Computed values

[HSE06 on r2SCAN geometries] amorphous InGaZnO4 (cooled at 270 K/ps), O atom (bonded to 1 In and 2 Ga; 3.68 Å from the defect) at an O vacancy (charge +2; the missing O was bonded to 1 In and 2 Zn; nearest metals Zn at 1.9 Å, Zn at 2.3 Å, In at 2.4 Å, Zn at 3.3 Å and In at 3.3 Å) (remark: such values missed their lab check; a learned potential made the glass): ¹⁷O quadrupolar coupling constant C_Q = 4.95 MHz